Simulation summary

Task: estimate the DFT-HSE06 result for near-interface N_O in an a-Al₂O₃/a-InGaZnO₄ stack (d = 2.7 Å from interface 2 into a-InGaZnO₄, first shell 1 Ga / 2 In / 1 Zn) (remark: one site in one model; a metastable level; a nearby site is lower; a lower state of another sort isn't counted; includes a wider rearrangement of the stack; an unsure charge correction; this method missed its lab check).
Answer: Fermi level above the amorphous InGaZnO₄ VBM at which charge states +3 and +2 have equal formation energy 1.49 eV, CTL (+3/+2) depth below the a-InGaZnO₄ CBM 1.13 eV, Fermi level above the amorphous Al₂O₃ VBM at which charge states +3 and +2 have equal formation energy 1.39 eV and CTL (+3/+2) depth below the a-Al₂O₃ CBM 4.05 eV

Q: What does DFT-HSE06 give for oxygen vacancy with 2 incorporated hydrogen atoms near the interface of amorphous SiO₂ on amorphous InGaZnO₄ (2.2 angstroms inside the InGaZnO₄ (amorphous) from interface 2) (remark: one site in one model; one charge is only metastable; the glass itself may hold the carrier; the passivant doesn't stay bonded at the defect; a nearby site is lower; a lower state of another sort isn't counted; includes a wider rearrangement of the stack; an unsure charge correction; this method missed its lab check)?
A: The Fermi level above the amorphous InGaZnO₄ VBM at which charge states +4 and +3 have equal formation energy is 3.55 eV and the Fermi level above the amorphous InGaZnO₄ VBM at which charge states +4 and +2 have equal formation energy is 2.77 eV.

Q: What does DFT-r2SCAN give for defect complex of C_O and H near the interface of amorphous HfO₂ on amorphous InGaZnO₄ (1.0 angstroms inside the InGaZnO₄ (amorphous) from interface 2) (remark: one site in one model; the glass itself may hold the carrier; the passivant doesn't stay bonded at the defect; includes a wider rearrangement of the stack; an unsure charge correction; the same calculation in HSE06 missed its lab check)?
A: The Fermi level above the amorphous InGaZnO₄ VBM at which charge states +7 and +5 have equal formation energy is 1.34 eV.